Calculated properties

[r2SCAN+rVV10 shifted to the HSE06 gap] PtSr2Br8 (C2/m): principal refractive index at 589 nm (22° from a) = 2.16, refractive index at 589 nm for light polarized along b = 2.25, refractive index (589 nm, 25° from c) = 2.38
[r2SCAN shifted to the HSE06 gap] Pu2BiBa3O9 (P-3m1): real part of the refractive index at 589 nm with the electric field perpendicular to c = 2.45, refractive index along the c axis at 589 nm = 2.44
[r2SCAN shifted to the HSE06 gap] rubidium diuranate (Rb2U2O7) (P2_1/c): refractive index at 589 nm for light polarized along b = 1.93, refractive index at 589 nm nearly normal to the bc plane = 1.97, refractive index (589 nm, 9° from c) = 1.98
[r2SCAN+rVV10 shifted to the HSE06 gap] C13H11Cl2N (P-1): index of refraction at 589 nm along a principal axis tilted 38° from b = 1.58, principal refractive index at 589 nm (43° from a) = 1.98, index of refraction at 589 nm along a principal axis tilted 53° from b = 2.19
[r2SCAN+U shifted to the HSE06 gap] FeLi6Cl8 (I4/mmm): real part of the refractive index at 589 nm with the electric field perpendicular to c = 1.76, refractive index along the c axis at 589 nm = 1.75
[r2SCAN+rVV10 shifted to the HSE06 gap] IrAt3 (C2/m): refractive index (589 nm, 36° from c) = 3.61, refractive index at 589 nm for light polarized along b = 3.82, principal refractive index at 589 nm (18° from a) = 3.99
[r2SCAN shifted to the HSE06 gap] CsEuP4O12 (P21/c): principal refractive index at 589 nm (61° from a) = 1.59, refractive index (589 nm, 27° from c) = 1.62, refractive index at 589 nm for light polarized along b = 1.62
[r2SCAN shifted to the HSE06 gap] Cr2ScRbO8 (P-3m1): real part of the refractive index at 589 nm with the electric field perpendicular to c = 2.03, refractive index along the c axis at 589 nm = 2.04
[r2SCAN shifted to the HSE06 gap] thallous chromate (Tl2CrO4) (Pnma): refractive index n_a at 589 nm = 2.31, refractive index at 589 nm for light polarized along b = 2.44, refractive index along the c axis at 589 nm = 2.35
[r2SCAN+U shifted to the HSE06 gap] VMgSiO5 (Cc): refractive index at 589 nm nearly normal to the bc plane = 1.88, refractive index at 589 nm for light polarized along b = 1.90, refractive index (589 nm, 7° from c) = 2.10
[r2SCAN+rVV10 shifted to the HSE06 gap] C4H2Ag2O4 (P2_1/c): refractive index (589 nm, 30° from c) = 1.95, refractive index at 589 nm for light polarized along b = 1.96, principal refractive index at 589 nm (43° from a) = 2.21
[r2SCAN+U shifted to the HSE06 gap] Fe2YCaO6 (Pmn2_1): refractive index n_a at 589 nm = 1.70, refractive index at 589 nm for light polarized along b = 2.77, refractive index along the c axis at 589 nm = 2.86